Crystal	Case	Theory	Remark	Result
amorphous Al2O3 with 7.2 OH/nm²	reaction Mo(CO)6 → Mo(CO)5* + CO at a full inhibitor layer of benzenethiol (bound by PhSH + OH* → C6H5S* + H2O; 2.7 per nm²), surface cell area 1.11 nm², p = 10 Pa	transition-state theory on r2SCAN+rVV10	not checked against measurements; an unconfirmed saddle; one patch of a glass that a learned potential made; the slab has a lower form; with estimated vibrations	log10 of the net turnover frequency in s⁻¹ at 150 °C, neglecting competing reactions -22.1; log10 of the net turnover frequency in s⁻¹ at 250 °C, neglecting competing reactions -17.9; log10 of the net turnover frequency in s⁻¹ at 350 °C, neglecting competing reactions -15.1
amorphous SiO2 with 4.1 OH/nm²	reaction C5H9O2* + H2O → tBuCOOH + OH* at a full inhibitor layer of pivalic acid (bound by tBuCOOH + OH* → C5H9O2* + H2O; 2.8 per nm²), surface cell area 1.45 nm², p = 10 Pa	transition-state theory on HSE06-D3(BJ)//r2SCAN+rVV10	r2SCAN+rVV10 missed its lab check on layers' densities and losses; a higher saddle may lie on the way; one patch of a glass that a learned potential made; the loss may only thin the layer; the slab has a lower form	log10 of the net turnover frequency in s⁻¹ at 150 °C, neglecting competing reactions -3.7; log10 of the net turnover frequency in s⁻¹ at 250 °C, neglecting competing reactions -2.9; log10 of the net turnover frequency in s⁻¹ at 350 °C, neglecting competing reactions -2.4; log10 of the net turnover frequency in s⁻¹ at 450 °C, neglecting competing reactions -2.0
amorphous Si3N4 with 4.3×10¹⁴ cm⁻² NH2 and 4.3×10¹⁴ cm⁻² NH	reaction [C6H4N3]* + Ru(tmm)(CO)3 → [C6H4N3]Ru(tmm)(CO)2* + CO (Ru(tmm)(CO)3 = tricarbonyl(trimethylenemethane)ruthenium) at a full inhibitor layer of benzotriazole (bound by benzotriazole + NH2* → C6H4N3* + NH3; 3.4 per nm²), less one molecule per cell,, surface cell area 1.16 nm², p = 10 Pa	transition-state theory on optB88-vdW//r2SCAN+rVV10	not checked against measurements; from a constrained structure, not a true saddle; its edge-sharing tetrahedra may be unusually reactive; one patch of a glass that a learned potential made; the slab has a lower form; with estimated vibrations	log10 of the net turnover frequency in s⁻¹ at 150 °C, neglecting competing reactions -12.0; log10 of the net turnover frequency in s⁻¹ at 250 °C, neglecting competing reactions -9.8; log10 of the net turnover frequency in s⁻¹ at 350 °C, neglecting competing reactions -8.2
bare TiN(100)	reaction MoCl5 → MoCl5* (between the inhibitors) at a full inhibitor layer of aniline (bound by aniline → C6H6N* + ½ H2; 4.5 per nm²), 1.78 nm² cell, gas at 10 Pa	transition-state theory on rev-vdW-DF2//r2SCAN+rVV10	not checked against measurements; from a constrained structure, not a true saddle; its electronic state is in doubt; the adsorbed precursor is ionized, so this holds only at about one per cell; the product can fall back, so it assumes a further step that takes 1 s; the top may be a constrained point on the way into the layer; with estimated vibrations	log10 of the net turnover frequency in s⁻¹ at 250 °C, neglecting competing reactions -7.7; log10 of the net turnover frequency in s⁻¹ at 400 °C, neglecting competing reactions -7.6; log10 of the net turnover frequency in s⁻¹ at 550 °C, neglecting competing reactions -9.0
clean Ru(0001)	reaction [C6H13S]* + HfCp(NMe2)3 → NMe2* + [C6H13S]Hf(C5H5)(NMe2)2 (HfCp(NMe2)3 = (cyclopentadienyl)tris(dimethylamido)hafnium) at a full inhibitor layer of hexanethiol (bound by HexSH → C6H13S* + ½ H2; 5.7 per nm²), less one molecule per cell,, surface cell area 1.57 nm², p = 10 Pa	transition-state theory on r2SCAN+rVV10	not checked against measurements; from a constrained structure, not a true saddle; the final products' energy is unknown; with estimated vibrations	log10 of the net turnover frequency in s⁻¹ at 150 °C, neglecting competing reactions -66.6; log10 of the net turnover frequency in s⁻¹ at 250 °C, neglecting competing reactions -55.2; log10 of the net turnover frequency in s⁻¹ at 350 °C, neglecting competing reactions -47.4
W(110) with a (2×1) array of threefold-coordinated O adatoms at a coverage of 0.5 ML	reaction H2 → H* + H* (with one H going to the surface's O), surface cell area 1.13 nm², p = 10 Pa	transition-state theory on r2SCAN+rVV10	this method missed its lab check on barriers; a lower path may exist; the product can fall back, so it assumes a further step that takes 1 s; with estimated vibrations	log10 of the net turnover frequency in s⁻¹ at 150 °C, neglecting competing reactions -8.7; log10 of the net turnover frequency in s⁻¹ at 250 °C, neglecting competing reactions -9.0; log10 of the net turnover frequency in s⁻¹ at 350 °C, neglecting competing reactions -9.3; log10 of the net turnover frequency in s⁻¹ at 450 °C, neglecting competing reactions -9.5
amorphous HfO2 with 6.7 OH/nm²	reaction O-H* + APTES → O-Si(OEt)2(C3H8N)* + EtOH (APTES = (3-aminopropyl)triethoxysilane), surface cell area 1.19 nm², p = 10 Pa	transition-state theory on r2SCAN+rVV10	this method missed its lab check on sticking probabilities; one patch of a glass that a learned potential made; with estimated vibrations	log10 of the net turnover frequency in s⁻¹ at 150 °C, neglecting competing reactions 1.3; log10 of the net turnover frequency in s⁻¹ at 250 °C, neglecting competing reactions 3.3; log10 of the net turnover frequency in s⁻¹ at 350 °C, neglecting competing reactions 3.4; log10 of the net turnover frequency in s⁻¹ at 450 °C, neglecting competing reactions 2.3
clean Cu(111)	reaction [C6H6N]* + SiH2I2 → I* + [C6H6N]SiH2I at a full inhibitor layer of aniline (bound by aniline → C6H6N* + ½ H2; 5.4 per nm²), surface cell area 1.48 nm², p = 10 Pa	transition-state theory on r2SCAN+rVV10	not checked against measurements; a lower path may exist; from a constrained structure, not a true saddle; the final products' energy is unknown; with estimated vibrations	log10 of the net turnover frequency in s⁻¹ at 250 °C, neglecting competing reactions -44.3; log10 of the net turnover frequency in s⁻¹ at 400 °C, neglecting competing reactions -34.2; log10 of the net turnover frequency in s⁻¹ at 550 °C, neglecting competing reactions -27.7
clean Mo(110)	reaction [CH3S]* + MoO2Cl2 → Cl* + [CH3S]MoO2Cl at a full inhibitor layer of methanethiol (bound by MeSH → CH3S* + ½ H2; 7.8 per nm²), surface cell area 1.54 nm², p = 10 Pa	transition-state theory on rev-vdW-DF2//r2SCAN+rVV10	not checked against measurements; an unconfirmed saddle; the adsorbed precursor is ionized, so this holds only at about one per cell; with estimated vibrations	log10 of the net turnover frequency in s⁻¹ at 250 °C, neglecting competing reactions -10.6; log10 of the net turnover frequency in s⁻¹ at 400 °C, neglecting competing reactions -8.5; log10 of the net turnover frequency in s⁻¹ at 550 °C, neglecting competing reactions -7.1